DFT results

- Ga2F3 (C2/m): AM05 (remark: doubtful) hole effective mass mh* harmonically averaged over directions 2.340 mₑ
- HfO₈Ti₂Zr (Cm, #8): GGA-PBEsol hole effective mass mh* harmonically averaged over directions 1.724 mₑ
- Li₂MgS₄Si (I4̄2m, #121): GGA-PBEsol hole effective mass mh* harmonically averaged over directions 1.424 mₑ, GH 18.57 GPa, Hill Young's modulus EH 49.09 GPa, elastic stiffness c11 68.14 GPa, elastic stiffness c12 45.25 GPa
- MgPb₄S₃Se₂ (I4mm, #107), shear strain of +1.5% between the [100] and [001] directions: GGA-PBEsol (remark: doubtful) hole effective mass mh* harmonically averaged over directions 0.240 mₑ
- ZrSiC2 (P3m1), -0.75% biaxial strain in the (0001) plane: r²SCAN hole effective mass mh* harmonically averaged over directions 0.308 mₑ, energy difference ΔE with respect to the unstrained lattice 1.423 meV/atom, mean in-plane normal stress in the tension-positive convention -2.244 GPa
- At₂Ca (P3̄m1, #164), ε_biax = +3% in the (0001) plane: rev-vdW-DF2 hole effective mass mh* harmonically averaged over directions 0.484 mₑ, energy difference ΔE with respect to the unstrained lattice 6.896 meV/atom, mean in-plane normal stress in the tension-positive convention 0.832 GPa
- CaO₈S₂Sr (R3̄, #148): GGA-PBEsol hole effective mass mh* harmonically averaged over directions 2.732 mₑ
- Hg₃I₃Sb (Pm, #6): mBJ hole effective mass mh* harmonically averaged over directions 0.153 mₑ
- MgLi2SiS2Se2 (Pm), Pm order with 58% unlike pairs: GGA-PBEsol (remark: doubtful) hole effective mass mh* harmonically averaged over directions 1.291 mₑ
- OSeZn₂ (P4̄m2, #115): r²SCAN (remark: doubtful) hole effective mass mh* harmonically averaged over directions 0.664 mₑ
- C₂N₂O₆S₂ (C2/c, #15): rVV10 (remark: doubtful) hole effective mass mh* harmonically averaged over directions 7.732 mₑ
- Br₂HK (R3̄m, #166): GGA-PBEsol hole effective mass mh* harmonically averaged over directions 1.504 mₑ, GH 1.55 GPa, Hill Young's modulus EH 4.42 GPa, elastic stiffness c11 11.11 GPa, elastic stiffness c12 8.08 GPa